First-principles data

We ran PET-OMat-S+D3(BJ) (machine-learned potential) on HgTe [F-43m] and found that its longitudinal wave velocity of the polycrystalline aggregate is 2.840 km s⁻¹, its speed of sound (shear waves, polycrystal) is 1.437 km s⁻¹ and its θ$_{D}$ from elastic constants is 146.4 K. Experimentally, it has a longitudinal speed of sound of 2.76 km/s (298 K) and a Debye temperature of 141.5 K.
When ordered Sn$_{0.5}$Si$_{0.5}$O$_{2}$ [C2] is calculated with MACE-MPA-0 (machine-learned potential), the formation energy from the elements is -2.21 eV per atom.